Mg_Hf defect near the interface between amorphous HfO₂ and the amorphous InGaZn₄O₇ beneath it, interface 1, depth 0.7 Å into a-HfO₂, 5 oxygen neighbors by HSE (remark: one site in one model; this method missed its lab check) -> isotropic O-17 hyperfine coupling of the atom with the most spin (charge state -1) -38.5 MHz
substitutional Zn on the Si site near the a-SiO₂/a-InGaZnO₄ interface, model 2, interface 2, depth 1.6 Å into a-SiO₂, 4 oxygen neighbors by HSE (remark: one site in one model; this method missed its lab check) -> isotropic O-17 hyperfine coupling of the atom with the most spin (charge state -1) -52.9 MHz
Zn_Hf defect near the interface between amorphous HfO₂ and the amorphous In₃GaZn₂O₈ beneath it, interface 2, depth 0.9 Å into a-HfO₂, 8 oxygen neighbors by HSE (remark: one site in one model; this method missed its lab check) -> isotropic O-17 hyperfine coupling of the atom with the most spin (charge state -1) -46.6 MHz
Zn vacancy with added H near the interface of amorphous Al2O3 on ZnO(11-20), within ZnO, 2.3 Å from interface no. 1 by HSE (remark: one site in one model; this method missed its lab check) -> isotropic O-17 hyperfine coupling of the atom with the most spin (charge state 0) -64.7 MHz